| crystal | symmetry | method | formation energy [eV/atom] |
|---|---|---|---|
| CsLiHgSe₂ | I-4m2, tetragonal | RPA@r2SCAN | -1.05 |